Computed values

Formula & Symmetry & Case & Method & Remark & Result \\
\hline
baddeleyite-type hafnium dioxide & - & Cu_Hf, charge 0, spin 1/2, about C1 symmetry, nucleus: O with 3 Hf at 2.07 to 2.15 Å, 2.66 Å from the atom with the most spin & DD-PBE0 on HSE06 geometries & a lower, rearranged state exists & ¹⁷O isotropic hyperfine coupling constant -5.26 MHz; ¹⁷O dipolar hyperfine coupling T (A∥ = a_iso + 2T) -5.03 MHz; nuclear quadrupole coupling constant of ¹⁷O 1.11 MHz; net unpaired spin inside the atomic Voronoi polyhedron 0.027 electrons \\
Li3Al2 & R-3m & cell and coordinates from the r²SCAN meta-GGA & r²SCAN & - & ballistic conductance per unit area across the (0001) plane 0.405 ×10¹⁵ S/m²; ballistic conductance per unit area across the (10-10) plane 0.452 ×10¹⁵ S/m²; ballistic conductance per unit area across the (11-20) plane 0.444 ×10¹⁵ S/m²; ballistic conductance per unit area across the (10-11) plane 0.439 ×10¹⁵ S/m² \\
dried amorphous SiO2, with strained, exposed Si and 1.4 free OH per nm² & - & N atom (bonded to C and N) of intact adsorbed 1,2,4-triazole, coverage 0.69 per nm² & PBEsol ΔSCF on r2SCAN+rVV10 geometries & not checked against measurements; one small patch, and a learned potential made the glass; the surface is metastable, as it has a lower form; less sure, as electrons probably drifted into a level that the hole pulls down & core-level N 1s binding-energy shift (relative to N bonded to C and N in gaseous triazole) 1.38 eV \\
hafnium zirconate & P21 & As_Hf, ordered alloy & DD-RSH-CAM & this method missed its lab check & E(1-/1+) - E_VBM 3.28 eV; E_CBM - E(1-/1+) 3.46 eV \\